Computed values

Calculations on ZrNiCu (I4mm, tetragonal) with HSE (remark: doubtful: the k-mesh, or the interpolation on it, may be too coarse) yield an electronic density of states near the Fermi level (within about 0.2 eV) of 0.337 states/eV per atom and an average band velocity magnitude at EF of 5.691 10⁵ m/s.

With PET-MAD-S 1.6 (machine-learned potential), we obtain for ordered GaSb0.25As0.75 (P-43m, cubic) an average κL at 300 K of 25.80 W m⁻¹ K⁻¹ and a lattice thermal conductivity (κxx + κyy + κzz)/3 at 300 K with one isotope per element of 26.30 W m⁻¹ K⁻¹.

Calculations on IrPt4Al5 (P4/m, tetragonal) with TPSS (remark: doubtful: it includes the strain energy of another functional's geometry) yield a formation energy from the elements of -0.92 eV per atom.

Calculations on LiYAuTl (F-43m) with PET-OMat-S (machine-learned potential) yield a lowest zone-center optical phonon frequency (negative if imaginary) of 96.86 cm-1.

With GGA-PBEsol, we obtain for Nb2Ag (I4/mcm) (remark: without LO-TO splitting) a highest optical phonon frequency at Γ of 294 cm-1.

Calculations on Re3S2SeTe3 (Cm, monoclinic) (at a pressure of 6 GPa) with rVV10 yield a volume per atom of 20.5 Å³/atom.

Calculations on Ba2HfS2Se2 (I4/mmm, tetragonal) with DFT-LDA yield a calculated bandgap energy of 0.49 eV.

Calculations on VB2 (R-3m, rhombohedral) (-1.6% uniaxial deformation along [0001]) with HSE (remark: without LO-TO splitting) yield a highest optical phonon frequency at Γ of 995 cm-1.